hydroxylated (101) face of α-cristobalite SiO2 with 4.9 OH nm⁻² present as single silanols, band of the Si-O stretch of OH bonded to Si (mixed with the bend of OH bonded to Si; motion of the slab's own bonds; the lower in wavenumber of 2 such; one mode per cell) at the reacting site after the step O-SiMe3* + SiH2Cl2 → O-SiH2Cl* + SiMe3Cl (earlier: SiMe3(NMe2) binds at O-H and loses NMe2 as HNMe2), 1.6 nm² cell by rev-vdW-DF2 (remark: such values missed their lab check in r2SCAN+rVV10; the product may have lower forms) => harmonic frequency 875 cm-1